monoclinic hafnium dioxide, yttrium replacing hafnium next to tin replacing hafnium (Y_Hf–Sn_Hf), most stable configuration of each charge state
functional: r2SCAN meta-GGA
remark: not checked against measurements
acceptor ionization energy (0/-1): 0.05 eV
d(E_T − E_V)/dp, 0/-1 level: -1 meV/GPa
d(E_C − E_T)/dp, 0/-1 level: 7 meV/GPa

Mg3CdTe4 [P-43m], Sn on Cd's site, an ordered alloy
functional: r²SCAN+rVV10 with HSE06 band edges
remark: spin-orbit coupling matters here, and is left out; the host's gap may be too narrow
E(+2/+1) - E_VBM: 0.78 eV
E_CBM - E(+2/+1): 1.98 eV
E(+1/0) - E_VBM: 1.29 eV
donor ionization energy (+1/0): 1.46 eV

diamond-cubic Ge [Fd-3m], S on Ge's site next to interstitial F, in its lowest form at each charge
functional: HSE06 hybrid DFT
E(+1/-1) - E_VBM: 0.72 eV
d(E_T − E_V)/dp, +1/-1 level: -1 meV/GPa
d(E_C − E_T)/dp, +1/-1 level: 53 meV/GPa

4H-silicon carbide, silicon vacancy next to chlorine replacing carbon (V_Si–Cl_C), most stable configuration of each charge state
functional: HSE06 hybrid DFT
remark: not checked against measurements
acceptor ionization energy (0/-1): 1.94 eV
d(E_T − E_V)/dp, 0/-1 level: 1 meV/GPa
d(E_C − E_T)/dp, 0/-1 level: 2 meV/GPa

rock-salt PbSe [Fm-3m], Sb on Se's site
functional: r²SCAN+rVV10 with HSE06 band edges + a hydrogenic model with r²SCAN's band mass
remark: spin-orbit coupling matters here, and is left out; this method missed its lab check
acceptor ionization energy (0/-1): 0.00 eV
E_CBM - E(0/-1): 0.72 eV

tetragonal strontium titanium oxide [I4/mcm], rhenium replacing titanium (Re_Ti), M_tot = 1 μ_B at q = +2, M_tot = 2 μ_B at q = +1
functional: DD-r²SCAN
remark: depends on the cell's size; may include a distortion of the host itself
E(+2/+1) - E_VBM: 2.45 eV
E_CBM - E(+2/+1): 1.30 eV

diamond cubic silicon [Fd-3m], interstitial silicon next to a substitutional bismuth atom (Siᵢ–Bi_Si), μ_tot(q = +1) = 0 μB, μ_tot(q = 0) = 1 μB, q = 0 in a metastable atomic configuration
functional: DD-r²SCAN
E(+1/0) - E_VBM: 0.90 eV
donor ionization energy (+1/0): 0.24 eV

monoclinic zirconium oxide, yttrium replacing zirconium next to chlorine replacing oxygen (Y_Zr–Cl_O), most stable configuration of each charge state
functional: HSE06 hybrid DFT
remark: not checked against measurements
acceptor ionization energy (0/-1): 4.97 eV
d(E_T − E_V)/dp, 0/-1 level: 11 meV/GPa
d(E_C − E_T)/dp, 0/-1 level: -14 meV/GPa

ZnTe [F-43m], Fe on Zn's site, net spin 4 μB at charge 0 and 3 μB at charge -1
functional: r2SCAN meta-GGA
remark: this method missed its lab check
acceptor ionization energy (0/-1): 1.30 eV
E_CBM - E(0/-1): 0.50 eV

hexagonal germanium oxide, titanium replacing germanium (Ti_Ge), M_tot = 1 μ_B at q = +1, M_tot = 0 μ_B at q = 0
functional: HSE06 hybrid DFT
remark: the same atoms are lower as another defect
E(+1/0) - E_VBM: 0.26 eV
donor ionization energy (+1/0): 5.32 eV

interstitial Ag atom in a-SiC:H with 42% H, mean of per-cell minimum-energy sites
functional: r2SCAN meta-GGA
remark: not checked against measurements; the glass is a bond-switching model
E(+1/0) - E_VBM: 1.23 eV
acceptor ionization energy (0/-1): 1.35 eV

α-aluminium oxide, oxygen vacancy next to gallium replacing aluminum (V_O–Ga_Al), most stable configuration of each charge state
functional: DD-r²SCAN
remark: its two charges lie on unlike sites or axes; not checked against measurements
E(+2/0) - E_VBM: 4.29 eV
d(E_T − E_V)/dp, +2/0 level: -15 meV/GPa
d(E_C − E_T)/dp, +2/0 level: 66 meV/GPa